Calculated properties

Within HSE, Ti on Sb's site in BiSbTe3 (P2/m) (an ordered alloy) (remark: a charge may not be stable; this method missed its lab check) is found to have a highest stable charge q of 1 e and a minimum stable charge state of 0.00 e.
Within r²SCAN+rVV10, a T-phase (P42/nmc) HfO2 (101) film with 5 layers of metal ions and vacuum on both sides (indices referred to a 3.6 × 3.6 × 5.2 Å cell, 4 O adsorbed as peroxide per 45 Å² surface cell on each side) (remark: not checked against measurements; the bare film is only metastable; it may have no barrier to the lower form; only metastable) is found to have a ΔE per O added as peroxide (from bare film + O2, ΔE < 0 favourable) of 0.524 eV and an ionization energy shift with respect to the bare film (referenced to the bulk band edge, average of both faces) of 0.53 eV.
Al on Zr's site next to Ga on Zr's site in monoclinic ZrO2 (P21/c) (charge 0) was studied in r²SCAN (remark: such values missed their lab check), where its O 1s binding energy shift from the defect-free crystal in the initial-state approximation, for one atom 3.0 Å from the defect centre (highest value of 3 site types at this distance) equals 0.32 eV, its initial-state O 1s core-level shift ΔEB with respect to the perfect crystal for the atom at 3.1 Å from the defect centre equals -0.48 eV, its initial-state ΔEB(O 1s), defective minus perfect crystal, for a single atom 3.2 Å from the defect centre (lower signed value of 2 site types there) equals -0.27 eV, its O 1s BE(defective) − BE(pristine), initial state only, single atom, higher-valued of 2 kinds of site at 3.2 Å from the defect centre equals -0.14 eV, its initial-state O 1s core-level shift ΔEB with respect to the perfect crystal for the atom at 3.8 Å from the defect centre equals 0.20 eV and its initial-state O 1s core-level shift ΔEB with respect to the perfect crystal for the atom at 3.9 Å from the defect centre equals -0.04 eV.
Interstitial Ar in rutile GeO2 (P42/mnm) was studied in DD-RSH-CAM (remark: the guest may have taken a host atom's site), where its closest argon–germanium distance, charge state +2 equals 2.26 Å.
Within r²SCAN+rVV10, the reaction O-H* + O-Zr(NEt2)3* → (O)2Zr(NEt2)2* + HNEt2 (later ligand exchange; following O-H* + Zr(NEt2)4 → O-Zr(NEt2)3* + HNEt2; the grafted Zr is bonded to one O of the surface) on amorphous SiO2 with a surface OH density of 4.1 nm⁻² (1.45 nm² supercell) (remark: this method missed its lab check on barriers; may be largely strain; one patch of a glass that a learned potential made) is found to have an activation energy of 0.08 eV, a reverse activation barrier Ea,r with respect to the adsorbed products of 0.66 eV and an overall energy barrier including desorption (largest rise from any state to a subsequent one) of 0.51 eV.
Within r²SCAN, cleavage on the (111) plane of CdSe (F-43m) (cut between atomic planes 2.65 Å apart, with Cd outermost on one side and Se on the other) (remark: may depend on the slab's thickness; on a k-mesh that may miss the band edges) is found to have a theoretical Eg in the large-separation limit of rigid cleavage of 0.00 eV.
Within B3LYP-D4/C-PCM, the aqueous cleavage of the Ti-N bond of TiF3-NHTi(OH)3 (a cluster model of the oxidised surface of a nitride of Ti) by HF (3 further explicit waters, etchant at 1 mol/L, a path on which the metal first binds the new group) (remark: this method missed its lab check; the metal has fewer neighbors than in many solids, so may react far more easily than its film; the metal may hold too few waters; ωB97M-V's barriers on metals are below measured ones; forms with a further bridge, which can be much lower, were left out) is found to have a Gibbs free energy increase at 25 °C between the two points that define the ωB97M-V barrier of 38.5 kJ/mol.
A Ga atom (bonded to 4 O; 3.96 Å from the defect) at an O vacancy (charge +2; the missing O was bonded to 3 Ga; nearest metals Ga at 1.9 Å, Ga at 2.1 Å, Ga at 2.4 Å, Ga at 3.1 Å and In at 3.3 Å) in amorphous In-Ga-O with In:Ga = 1:2 was studied in r²SCAN (remark: such values missed their lab check; a learned potential made the glass), where its nuclear quadrupole coupling constant C_Q of ⁷¹Ga equals -15.4 MHz and its electric field gradient asymmetry parameter equals 0.45.
Within HSE, a Mg–In defect pair (Mg_Ga–In_Ga) in β-Ga2O3 (charge 0, spin 1/2, on the Ga site with 6 O at a mean 2.00 Å and the Ga site with 6 O at a mean 2.00 Å, about C1 symmetry, nucleus: O with 2 Ga at 1.91 to 2.09 Å and 1 Mg at 2.13 Å, with the most spin) is found to have an oxygen-17 hyperfine interaction tensor eigenvalue closest to zero of 75.4 MHz, a principal component of A(¹⁷O) with the second-largest magnitude of 77.8 MHz, a ¹⁷O HFC principal value Aii (greatest in magnitude) of -310 MHz and a core-polarization contribution to the ¹⁷O isotropic hyperfine coupling constant of 110 MHz.
Within transition-state theory on r²SCAN+rVV10, the reaction N-WF3(NH2)2* + NH3 → N-WF2(NH2)3* + HF (co-reactant's ligand exchange; following N-H* + WF6 → N-WF5* + HF and then N-WF5* + NH3 → N-WF4(NH2)* + HF and then N-WF4(NH2)* + NH3 → N-WF3(NH2)2* + HF; the grafted W is bonded to one N of the surface; one surface proton has also moved) on (0001) face of β-Si3N4 bearing 6.0 NH2 and 6.0 NH per 100 Å² (1.50 nm² supercell) (remark: this method missed its lab check on barriers; a higher saddle may lie on the way; other bonds change too; the products lie above the transition state) is found to have a log10(k/s⁻¹) from the adsorbed state at 100 °C of 2.5, a log10(k/s⁻¹) from the adsorbed state at 200 °C of 5.1, a log10(k/s⁻¹) from the adsorbed state at 300 °C of 6.9 and a log10(k/s⁻¹) from the adsorbed state at 400 °C of 8.1.
A hydroxyl's H at interstitial H (charge -1; with two electrons trapped on metals) in amorphous In-Ga-Zn-O (In:Ga:Zn = 5:1:6) was studied in HSE06 on r²SCAN geometries (remark: such values missed their lab check, which had only other elements; a learned potential made the glass; most sites may ionize in a larger cell; some sites aren't minima in HSE06; most sites include a lasting rearrangement of the glass; most sites are probably less stable than at charge +1), where its ²H quadrupole coupling e²qQ/h (C_Q), average magnitude over 31 sites equals 0.247 MHz, its lowest absolute value of C_Q(²H) across 31 sites equals 0.153 MHz, its upper end of the range of ²H C_Q magnitudes at 31 sites equals 0.298 MHz, its site-to-site variation in the absolute ²H quadrupole coupling constant C_Q (1σ, 31 sites) equals 0.041 MHz, its ²H C_Q magnitude (mean of the 6 sites on O bonded to 2 In and 1 Zn) equals 0.237 MHz and its size of the quadrupole coupling C_Q of ²H (mean over the 4 sites where its O is bonded to 1 In, 1 Ga and 1 Zn) equals 0.261 MHz.
Vanadium (V, which isn't a vacancy) on Si's site in Si2N2O (Cmc21) (charge -2, spin 3/2, about C1 symmetry, nucleus: Si with 1 O at 1.65 Å and 3 N at 1.65 to 1.76 Å, 2.99 Å from the atom with the most spin) was studied in PBEsol on HSE06 geometries (remark: the isotropic part lacks core polarization), where its isotropic hyperfine constant a(²⁹Si) equals -9.60 MHz and its anisotropic ²⁹Si hyperfine constant b (A∥ = a + 2b) equals -0.27 MHz.
Within r²SCAN, a N–C defect pair (N_C–C_Si) in beta-SiC (3C polytype, charge +1, C3v symmetry) is found to have an average distance between the defect C atom and 3 neighboring C atoms of 1.536 Å, a mean N–Si distance (defect N to 3 Si neighbours) of 1.787 Å and a net spin magnetic moment of 0 μ_B.
An O atom (bonded to 2 Al at 1.77 to 1.82 Å and 1 In at 2.32 Å; bonded to the added In; 1.8 Å into the amorphous Al2O3 from the interface) at In on Al's site (charge 0; 2.1 Å into the amorphous Al2O3 from the interface) in a stack of amorphous InGaZn4O7 with an amorphous Al2O3 overlayer was studied in PBEsol ΔSCF on HSE06 geometries (remark: atoms' shifts narrowly missed their lab check; one small model of the interface), where its O 1s CLS vs. the same atom with the defect absent equals 0.37 eV, its O 1s chemical shift due to initial-state effects, relative to the same atom in the defect-free system equals 0.50 eV and its final-state term of ΔEB(O 1s) relative to the same atom in the defect-free model equals -0.13 eV.
The mean spectrum of 8 random O atoms in amorphous In-Ga-Zn-O (In:Ga:Zn = 1:3:6) (non-defective cell, melt-quench realization 6, spectrum broadened by 1 eV, photon energies calibrated using the experimental ZnO peak) was studied in r²SCAN with half a core hole (remark: such values missed their lab check; a learned potential made the glass), where its O K-edge absorption onset at a cross section of 0.25 Mb equals 532.22 eV, its O K-edge XAS centroid (528–548 eV) equals 538.90 eV and its oxygen K-shell absorption peak energy Ep (only peak) equals 537.0 eV.
SiH4(ads) → SiH3(ads) + H(ads) on Si-terminated TaSi2(10-12), CH3-precovered at 7.9 nm⁻² (surface cell area 1.53 nm²) was studied in harmonic transition-state theory on r²SCAN+rVV10//rev-vdW-DF2 (remark: the same calculation in rev-vdW-DF2 missed its lab check on clean surfaces' barriers; the surface itself rearranges; the layer rearranges into a higher form than its reference, and a lower one may exist; it may split as it lands; the layer has a lower arrangement that the search missed), where its log₁₀ of the forward rate constant kf (s⁻¹) at 200 °C equals 10.5, its log₁₀ of the forward rate constant kf (s⁻¹) at 300 °C equals 11.0 and its log₁₀ of the forward rate constant kf (s⁻¹) at 400 °C equals 11.4.